Q: What does r2SCAN+rVV10 give for a surface Si atom (bonded to 3 Co and 3 Si, and to O of the adsorbate; 0.1 Å below the adsorbate-free surface's top heavy atom) beside intact adsorbed acetic acid on clean CoSi2(111) with the surface stacking sequence Si/Co/Si (at a coverage of 0.91/nm²) (remark: at best metastable, as a reacted form is lower)?
A: The d_min(Si–Co) is 2.26 Å, the d_max(Si–Co) is 2.28 Å, the minimum bond distance r_min(Si–Si) is 2.56 Å, the longest Si-Si bond distance is 2.59 Å and the interatomic distance of the Si-O bond (substrate to adsorbate) is 1.81 Å.